Relaxed structures from a DFT study of Sn on Ga's site near the interface of amorphous Al2O3 on amorphous InGaZnO4

They can include metastable forms and reference structures, such as a clean host or a free molecule. Learned potentials proposed many of the starting structures, and made any amorphous part.

A periodic cell (Al104Ga39In40O316SnZn40, charge +1), relaxed in HSE06:
540
Lattice="11 11 0 -11 11 0 0 0 25.6374" pbc="T T T"
O 0.309 21.078 0.142
Ga -2.618 3.687 0.215
O -3.395 9.44 0.189
O 7.599 9.497 0.228
O 0.268 9.889 0.223
Ga -2.678 14.779 0.294
In 2.666 3.955 0.51
In 2.561 14.938 0.494
Zn -7.36 11.369 0.596
O -5.306 7.182 0.664
O 5.716 7.24 0.655
Zn -3.954 11.227 0.669
Zn 6.868 11.234 0.654
Zn 3.525 11.541 0.667
In 3.591 7.546 1.05
In -1.581 9.021 1.035
O -1.953 5.242 1.076
In -7.451 7.511 1.086
O 1.399 7.664 1.085
O -5.148 14.26 1.096
Ga 5.674 16.289 1.068
Ga -5.27 16.367 1.063
O -2.017 16.35 1.089
O 1.341 18.791 1.115
In -1.56 20.142 1.062
In 0.005 6.051 1.155
O 5.789 14.2 1.177
In -0.041 17.157 1.174
O 3.878 5.418 1.255
O 3.815 16.395 1.273
Zn 0.023 2.689 1.486
O -1.873 2.599 1.562
O -7.688 9.75 1.606
O 3.326 9.798 1.579
O 3.033 13.192 1.642
O -1.935 13.694 1.599
Zn -0.029 13.876 1.633
O 0.354 11.942 1.715
O -7.642 13.097 1.74
Zn 1.448 9.616 1.816
Zn -9.578 9.799 1.792
O 1.043 4.287 2.127
O -5.289 11.128 2.219
O 0.916 15.461 2.167
O 0.809 1.063 2.323
O 5.801 11.264 2.316
O -2.247 10.557 2.43
O -1.378 7.489 2.499
O 8.934 10.62 2.499
Sn -5.61 13.04 2.507
O -1.338 18.552 2.513
Ga 5.798 13.085 2.57
O -4.619 5.537 2.852
Zn -2.563 5.749 2.892
O -4.626 16.551 2.866
Zn -2.552 16.795 2.963
O -6.708 7.648 3.093
O 4.285 7.693 3.067
Ga -0.673 11.263 3.063
Ga 10.44 11.273 3.293
Ga -8.667 12.735 3.292
Ga 2.826 12.989 3.44
Zn -2.136 2.842 3.459
O 0.363 9.677 3.457
In -6.764 9.788 3.505
In 4.265 9.863 3.467
Zn -2.273 13.817 3.495
O 0.45 20.673 3.529
O 1.015 6.61 3.588
O -3.957 12.942 3.67
O 1.082 17.675 3.671
O 7.181 13.026 3.78
Ga 1.378 4.785 3.94
Ga -0.277 7.901 3.922
O 4.59 13.621 3.889
Ga -0.228 18.937 3.943
Zn 5.006 15.638 3.979
Ga 1.35 15.831 3.955
In 7.409 10.911 4.138
O 2.875 11.309 4.122
O -6.506 13.733 4.081
Zn -5.994 15.695 4.069
O -1.713 4.521 4.244
Zn 2.83 7.087 4.207
In -3.614 10.875 4.155
O -8.065 11.283 4.209
In -4.974 7.3 4.301
In 6.02 7.33 4.283
O 1.589 13.961 4.342
O -1.739 15.478 4.264
Zn 2.895 18.044 4.303
O 1.631 2.957 4.436
O -4.974 9.366 4.418
O 6.047 9.385 4.376
O -0.976 12.418 4.459
O -0.951 1.473 4.611
O 3.192 5.187 4.57
O 3.21 16.112 4.559
O -3.106 6.886 5.028
Zn 1.566 10.128 5.013
O -3.092 17.876 4.982
O 2.93 8.78 5.1
Zn -9.367 10.08 5.105
O -8.01 8.747 5.168
O -2.247 10.037 5.51
O 8.778 10.066 5.504
Ga 5.677 13.38 5.521
O 6.17 15.17 5.52
Ga -5.344 13.39 5.575
O -4.791 15.176 5.565
Zn 0.081 2.982 5.726
O -0.365 8.061 5.708
Zn 0.086 13.954 5.657
O -0.361 19.08 5.734
O 0.852 4.893 5.868
In -2.762 4.985 5.946
O 6.566 11.86 5.93
O 0.851 15.899 5.872
O -4.382 11.899 5.952
In -2.751 15.984 5.976
O -5.953 6.802 6.126
O 5.072 6.826 6.112
In 2.778 3.969 6.352
In 2.77 15.016 6.386
In -1.248 11.528 6.491
In -2.335 8.205 6.588
In 9.771 11.527 6.562
O 4.115 13.301 6.589
In -2.338 19.212 6.552
Zn 0.284 6.512 6.722
O 0.806 10.716 6.71
O -6.871 13.269 6.675
Zn 0.288 17.528 6.737
O -10.172 10.711 6.761
In 3.841 8.26 6.91
In -7.103 8.266 6.98
O -1.287 13.59 7.028
O -1.276 2.596 7.116
Zn 2.717 11.917 7.102
O 1.47 2.519 7.225
Zn -8.291 11.917 7.163
O 1.469 13.52 7.177
O -6.841 10.369 7.325
O 4.134 10.364 7.267
Zn -5.371 5.376 7.398
O -1.604 6.286 7.372
Zn -5.372 16.385 7.399
O -1.605 17.296 7.366
O 1.721 7.687 7.608
O 1.729 18.681 7.641
In -4.63 10.814 7.679
In 6.36 10.796 7.656
O -3.58 4.431 7.78
O -3.953 8.8 7.802
O 7.062 8.797 7.783
O -3.564 15.435 7.818
Ga 0.812 9.301 7.922
O 3.978 4.485 7.98
O 3.978 15.478 8.002
Ga 0.824 20.293 7.968
O -2.56 11.409 8.164
O 8.414 11.403 8.175
In -2.914 13.552 8.521
In 8.064 13.555 8.526
O -0.876 9.038 8.64
O 6.068 12.876 8.65
Ga -6.592 13.714 8.582
Ga 4.398 13.704 8.563
O -4.916 12.881 8.671
O -0.872 20.055 8.67
In 0.248 14.004 8.819
In 0.229 3.016 8.856
Zn -2.454 5.505 9.014
O 4.191 8.31 9.004
Zn -2.427 16.507 9.026
O -6.799 8.316 9.067
O 3.33 12.147 9.101
Ga -7.106 10.215 9.223
Ga 3.878 10.203 9.161
O -7.665 12.145 9.163
O -5.09 6.102 9.287
O 5.904 6.11 9.283
O 1.971 9.758 9.347
O -9.023 9.756 9.389
O -0.023 12.075 9.546
O -0.037 1.08 9.581
Zn 2.256 7.594 9.573
In 6.292 8.133 9.622
O -1.547 14.781 9.639
Zn 2.249 18.588 9.608
O -1.597 3.785 9.661
In -4.693 8.132 9.653
O -5.282 10.368 9.8
O 5.694 10.362 9.759
O 1.674 3.907 10.019
In -1.629 10.925 10.003
In 9.358 10.914 10.003
O 1.666 14.892 10.022
O -2.678 7.053 10.229
Ga -1.017 7.9 10.15
Zn -9.335 11.499 10.188
Zn 1.678 11.5 10.152
O -2.679 18.056 10.228
Ga -1.021 18.904 10.169
Ga 4.697 5.299 10.384
O 0.489 6.931 10.403
O -6.486 14.444 10.377
O 4.51 14.429 10.375
Ga 4.698 16.289 10.386
O 0.477 17.922 10.415
Zn 6.12 12.21 10.546
Zn -4.851 12.225 10.562
O -2.902 12.501 10.599
O 8.071 12.477 10.608
O 3.216 6.437 10.777
O 3.213 17.421 10.79
Ga 2.866 3.027 11.19
Ga 2.864 14.024 11.199
O -1.251 9.365 11.315
O -1.256 20.372 11.331
In 1.228 5.353 11.605
In 1.195 16.324 11.615
In -1.842 2.842 11.731
O -8.828 12.438 11.75
O 2.183 12.415 11.723
In -1.807 13.849 11.744
O -7.612 9.374 11.872
O 3.383 9.363 11.865
O -5.559 5.929 12.042
O 5.442 5.939 12.039
Zn -3.462 6.269 11.98
Ga -6.776 7.519 11.999
Ga 4.23 7.527 11.995
O -5.105 8.478 11.971
O 5.895 8.493 11.964
Zn -3.463 17.273 11.974
O -0.079 3.726 12.184
O -5.736 12.214 12.244
O 5.267 12.211 12.246
O -0.059 14.704 12.267
O -2.878 4.523 12.428
Zn -5.993 10.329 12.427
Zn 4.986 10.33 12.439
O -2.887 15.521 12.403
O 2.851 4.27 12.513
O 2.843 15.259 12.526
O -0.853 1.147 12.834
O -0.866 12.091 12.793
Ga 0.968 1.313 13.118
Ga -1.204 8.925 13.116
Ga 0.954 12.272 13.072
Ga -1.204 19.927 13.125
O -2.7 7.747 13.222
O -2.698 18.748 13.224
Ga 2.282 9.106 13.344
Zn 4.358 4.902 13.449
O 0.546 8.257 13.436
Ga -8.708 9.132 13.356
O 0.555 19.292 13.445
O 3.269 7.352 13.527
Zn 4.353 15.896 13.453
O 3.268 18.37 13.536
O 0.628 5.586 13.687
Ga -5.05 13.039 13.694
Ga 5.95 13.04 13.697
O 0.613 16.617 13.663
Ga -4.309 8.431 13.776
Ga 6.694 8.439 13.767
O -3.2 13.19 13.787
O 7.801 13.2 13.816
Al -0.009 3.996 13.927
O 1.529 10.745 13.923
O -9.459 10.779 13.947
O -5.122 14.838 14.031
O 5.875 14.838 14.036
Al 0.061 15.004 14.049
Al -3.243 4.067 14.089
O -4.746 10.181 14.084
O 6.261 10.19 14.082
Al -3.24 15.062 14.068
O 1.012 13.546 14.346
O 1.011 2.639 14.366
O -1.506 9.927 14.604
O 9.49 9.936 14.606
Al 0.661 6.97 14.675
Al 0.667 17.989 14.665
In -1.685 12.06 14.789
In 9.31 12.059 14.811
O -1.523 3.877 14.867
O -1.547 14.836 14.851
O -3.521 16.583 15.049
O -3.532 5.579 15.065
O -7.89 9.242 15.134
O 3.116 9.234 15.116
O -5.253 7.609 15.237
O 5.755 7.614 15.228
Al -7.348 7.514 15.343
Al 3.66 7.515 15.336
O 4.147 5.706 15.361
O -5.674 12.453 15.376
O 5.331 12.451 15.378
O 4.133 16.704 15.363
O -0.788 7.226 15.623
O -0.784 18.246 15.615
Al 1.948 10.438 15.66
Al -9.047 10.455 15.68
Al -4.807 10.935 15.678
Al 6.201 10.937 15.678
Al -5.168 5.689 15.847
O 1.992 6.772 15.769
O 3.082 14.41 15.848
Al -5.154 16.698 15.835
O 1.984 17.783 15.773
O 3.078 3.414 15.863
Al 1.393 2.547 16.126
Al 2.501 5.065 16.131
Al -2.347 6.479 16.073
Al -1.161 8.964 16.066
Al 1.414 13.533 16.093
O 0.681 15.273 16.142
Al 2.464 16.055 16.105
Al -2.345 17.496 16.054
Al -1.162 19.977 16.068
O -3.165 11.321 16.215
O 7.837 11.31 16.242
O -8.76 12.023 16.326
O 2.237 12.001 16.314
O -0.472 1.884 16.431
O 0.71 4.271 16.421
O -2.801 8.236 16.377
O 8.2 8.246 16.375
O 0.473 9.659 16.378
Al -6.385 13.774 16.407
Al 4.606 13.762 16.412
O 0.468 20.683 16.391
O -0.466 12.882 16.463
Al -1.16 3.577 16.7
Al -1.159 14.588 16.666
O -5.461 9.756 16.803
O 5.55 9.764 16.804
O -5.234 15.108 16.78
O 5.751 15.1 16.794
Al -4.483 8.216 16.933
Al 6.52 8.223 16.935
O -2.072 5.139 17.225
O -2.907 13.821 17.244
O 8.078 13.81 17.246
O -2.057 16.157 17.206
O -7.037 7.676 17.303
O 3.985 7.687 17.294
O -4.348 6.391 17.38
O -4.338 17.399 17.373
Al -3.713 4.321 17.638
Al -3.7 15.333 17.622
O -8.272 10.187 17.709
O 2.73 10.167 17.698
Al -6.811 9.323 17.841
Al 4.202 9.333 17.841
Al -3.08 12.163 17.762
Al 7.917 12.161 17.786
O 2.607 5.237 17.893
O -6.684 12.947 17.92
O 4.29 12.915 17.912
O 2.538 16.221 17.875
O 1.535 2.537 18.138
Al 0.989 9.579 18.087
Al 2.63 12.049 18.142
O 1.545 13.578 18.073
Al 0.981 20.598 18.094
Al -8.338 12.073 18.151
Al 2.759 6.905 18.335
Al 2.734 17.888 18.338
Al 1.125 4.338 18.479
O -0.672 14.523 18.506
O -0.708 3.479 18.553
O 1.381 7.947 18.564
O -0.806 9.087 18.555
O -4.495 11.545 18.627
Al -0.108 12.798 18.639
Al 1.151 15.314 18.618
O 1.393 18.979 18.602
O -0.809 20.089 18.559
Al -0.091 1.796 18.745
O -4.263 8.499 18.713
O 6.748 8.507 18.72
O 6.498 11.549 18.661
O -1.665 11.816 18.749
O 0.868 11.206 18.833
O 9.338 11.822 18.778
O 0.094 5.75 18.863
O -10.141 11.183 18.909
O 0.127 16.764 18.883
Al -3.79 6.789 19.149
Al -3.781 17.795 19.145
Al -1.542 5.038 19.243
Al -1.531 16.063 19.209
O -3.542 4.748 19.348
Al -0.306 7.431 19.269
O -3.524 15.759 19.332
O -2.046 17.846 19.345
Al -0.294 18.444 19.284
O -2.06 6.829 19.363
Al -5.848 12.533 19.448
Al 5.098 12.507 19.448
O -6.449 9.357 19.631
O 4.566 9.378 19.626
Al -1.506 10.302 19.64
Al 9.499 10.3 19.645
Al -4.604 9.977 19.768
Al 6.395 9.988 19.782
O 3.484 6.783 19.946
O -7.622 11.902 19.875
O 3.359 11.871 19.884
O 3.459 17.752 19.951
O 1.863 4.289 20.284
O 1.867 15.254 20.339
O -5.049 6.412 20.355
O 5.971 6.41 20.359
O 0.448 12.917 20.446
O -4.991 13.822 20.442
O 5.92 13.854 20.396
O -2.995 10.156 20.482
O 8.015 10.162 20.51
O 0.469 1.877 20.566
Al -6.154 7.777 20.741
Al 4.853 7.781 20.725
Al 0.959 11.203 20.716
O 2.047 9.758 20.834
Al -10.017 11.187 20.777
Al -4.829 15.643 20.777
Al 6.137 15.66 20.779
Al 3.733 10.443 20.946
Al -7.18 10.507 20.919
O -5.393 11.375 20.852
O 5.611 11.388 20.902
O -1.223 15.732 20.945
O -1.221 4.667 20.968
Al 2.949 5.493 21.012
O 0.121 7.469 20.987
O -8.889 9.826 20.982
Al 2.948 16.477 21.048
O 0.137 18.483 21.009
O -0.567 10.376 21.085
O -0.53 21.353 21.084
Al 1.344 3.07 21.429
O -4.811 8.81 21.46
O 6.18 8.811 21.452
Al 1.293 14.009 21.466
O 4.374 4.588 21.611
O 4.37 15.588 21.648
Al 6.53 12.766 21.717
Al 0.073 5.778 21.806
Al 1.659 8.172 21.756
Al -4.375 12.677 21.793
Al 0.068 16.779 21.814
Al 1.702 19.141 21.794
O -7.382 8.192 22.026
O 3.628 8.298 21.989
O 1.854 6.303 22.137
Al -3.387 9.615 22.109
Al 7.579 9.584 22.112
O 8.186 13.32 22.207
O -2.717 13.36 22.24
O 1.831 17.262 22.164
O -3.834 4.841 22.301
O -3.802 15.87 22.299
Al -2.152 4.176 22.406
O -8.268 13.419 22.41
Al -2.115 15.205 22.388
O 0.997 11.464 22.526
O 2.68 13.461 22.493
O 0.529 4.005 22.637
O 0.433 14.973 22.635
O -7.039 10.913 22.722
O 3.863 10.945 22.74
O -10.042 11.411 22.819
Al -0.496 21.05 22.806
Al -0.39 10.234 22.867
Al -6.847 14.375 22.874
Al 4.125 14.375 22.914
O -1.976 19.946 22.9
O -1.196 5.976 23.048
O -1.94 9.074 22.988
O -3.969 11.114 22.978
O 7.069 11.087 23.076
O -5.368 13.425 23.094
O 5.578 13.367 23.107
O -1.191 16.917 23.115
Al -8.403 11.847 23.244
O 0.766 8.853 23.262
Al 2.46 11.859 23.296
O 0.739 19.787 23.272
O -5.953 6.431 23.65
O 5.035 6.472 23.595
Al 4.158 7.944 23.613
Al -4.409 5.732 23.73
Al -6.84 7.891 23.652
Al -5.576 10.8 23.721
Al 5.345 10.868 23.71
Al 8.385 12.364 23.704
Al -4.423 16.774 23.698
Al -1.71 7.458 23.754
Al -1.727 18.414 23.792
Al -2.278 12.732 23.854
O 9.799 11.339 23.972
O -1.702 3.627 24.146
O -3.401 7.132 24.206
O 5.389 9.156 24.221
O -0.998 11.532 24.177
O -1.681 14.546 24.202
O -3.42 18.161 24.213
Al 0.076 3.839 24.29
O -5.62 9.11 24.252
Al 0.103 14.944 24.33
O -6.946 14.441 24.649
O 2.844 8.072 24.748
O 4.049 14.478 24.676
Al 0.483 0.64 24.759
O 2.833 19.067 24.771
O -8.702 11.622 24.917
Al 1.043 8.384 24.993
O 2.132 11.53 24.952
Al -5.253 13.639 24.957
Al 5.7 13.665 25.03
Al 1.046 19.415 25.019
O -4.307 4.57 25.111
O 7.481 12.929 25.142
O -4.285 15.641 25.091
O 0.414 2.356 25.206
O 1.013 4.963 25.243
O -0.709 7.625 25.217
Al -4.435 8.186 25.198
Al 6.575 8.252 25.191
O -5.74 11.804 25.186
O 5.172 11.818 25.206
O -3.478 12.958 25.16
O 0.985 16.155 25.226
O -0.751 18.742 25.24
O 0.582 13.578 25.337
Al 0.428 11.738 25.49
